DFT results

AlGaCdSSe3 [P1], -2% isotropic strain within the (001) plane
functional: HSE12
lowest optical-branch frequency at the BZ center (negative for an imaginary mode): 67.67 cm^-1

MoLiRbO4 [I-4]
functional: AM05
Voigt–Reuss–Hill shear modulus: 10.73 GPa
modulus of elasticity (Hill average): 27.40 GPa
stiffness matrix element C11: 46.45 GPa
stiffness matrix element C12: 11.39 GPa
stiffness matrix element C13: 13.40 GPa

CdInAsS [R3m], +1.5% uniaxial strain along [0001], other dimensions held
functional: HSE06
computed band gap: 0.78 eV

MgPbBaO2Br2 [Cm]
functional: SevenNet-l3i5 (machine-learned potential)
lowest optical-branch frequency at the BZ center (negative for an imaginary mode): 52.44 cm^-1

AlCl2I [C2/m]
functional: r²SCAN+D3(BJ)
computed smallest direct gap: 4.538 eV

Nb4S3Se5 [P3m1], +2.4% uniaxial strain along [1-100]
functional: r²SCAN+rVV10
DOS within ~0.4 eV of E_F: 0.706 states/eV per atom

CoS [P4/nmm]
functional: r²SCAN+D3(BJ)
magnetization M: 0.27 μB per atom

wurtz-kesterite ZnLi2GeSe4
functional: PBEsol
Li–neighbour distance averaged over the 4 closest atoms: 2.531 Å

Sr2KRbSb2 [P4mm]
functional: PBEsol
V/N: 43.5 Å³ per atom

bcc K, -2% isotropic strain within the (001) plane
functional: r2SCAN
volumetric mass density: 0.857 g/cc
mean NN distance: 4.619 Å
min. K–1NN distance: 4.619 Å
longest K–neighbour distance in the first coordination sphere: 4.619 Å
out-of-plane strain ε_⊥ for the (001) orientation: 3.176 %
expt.: unstrained K (Im-3m): density 860 kg/m³ (at STP)

Al4N3P [Cm]
functional: r²SCAN+D3(BJ)-ATM
m_e*: 0.29 m₀

AcAgOSe [P4/nmm], +1.5% biaxial strain in the (110) plane, other dimensions held
functional: r²SCAN+D3(BJ)
computed smallest direct gap: 1.445 eV

beta-KrF2, pressure: 0.5 GPa
functional: BEEF-vdW
remark: without LO-TO splitting
maximum zone-center phonon frequency (no LO-TO splitting): 499 cm^-1

AlGa3Sr2 [P-6m2]
functional: HSE06
remark: doubtful
DOS within ~0.2 eV of E_F: 0.399 states/eV per atom

Rh2ScCa [P4/mmm]
functional: HSE03+SOC
remark: doubtful
DOS within ~0.2 eV of E_F: 0.345 states/eV per atom
average v_F: 6.475 10⁵ m/s

AuSr2Ge [Amm2]
functional: PBEsol
DOS within ~0.2 eV of E_F: 0.635 states/eV per atom
average v_F: 3.418 10⁵ m/s
Voigt–Reuss–Hill shear modulus: 18.87 GPa
modulus of elasticity (Hill average): 49.11 GPa
Drude plasma energy ħω_p averaged over directions: 2.967 eV
directionally averaged resistivity–mean free path product: 24.40 10⁻¹⁶ Ω m²

Mo2ZrN [P4/nmm], fixed ZrNb2N cell
functional: HSE06
computed band gap: 0.00 eV

Ga3RuAl2 [R-3m]
functional: PBEsol
DOS within ~0.2 eV of E_F: 0.494 states/eV per atom
Drude plasma energy ħω_p averaged over directions: 5.098 eV
intraband plasma frequency ω_p (E ∥ ab): 5.627 eV
ω_p ∥ c: 3.825 eV
directionally averaged resistivity–mean free path product: 10.88 10⁻¹⁶ Ω m²
basal-plane resistivity scaling figure of merit (ρ_0λ): 9.122 10⁻¹⁶ Ω m²

Rh2ZnO4 spinel
functional: r2SCAN
remark: without LO-TO splitting
maximum zone-center phonon frequency (no LO-TO splitting): 620 cm^-1

Li8PoTe3 [Pm-3m]
functional: PET-MAD-S 1.6 (machine-learned potential)
Voigt–Reuss–Hill shear modulus: 17.94 GPa
modulus of elasticity (Hill average): 43.74 GPa
highest phonon frequency at q = 0 for the cell used in the calculation: 393.9 cm^-1
energy of mixing ΔE_mix (reference states: Li2Po and Li2Te, both in space group Fm-3m): 1.516 meV per atom
Poisson's ratio (Hill): 0.219
longitudinal acoustic velocity (polycrystalline average): 3.611 km/s

LiCaCoH6 [F-43m], +2% biaxial strain in the (110) plane
functional: r2SCAN
volumetric mass density: 2.357 g/cc
mean NN distance: 1.709 Å
min. Ca–1NN distance: 2.365 Å
longest Ca–neighbour distance in the first coordination sphere: 2.439 Å
out-of-plane strain ε_⊥ for the (110) orientation: -1.382 %

Zn2La3Si [Cmmm], fixed La3Zn2Ga cell
functional: HSE06
computed band gap: 0.00 eV

Cd3Sn2STe4 [R3m]
functional: r2SCAN
remark: doubtful
m_e*: 0.23 m₀

Al2Mg3O6 [R3m], fixed Mg3Ga2O6 cell
functional: r2SCAN
remark: without LO-TO splitting
maximum zone-center phonon frequency (no LO-TO splitting): 733 cm^-1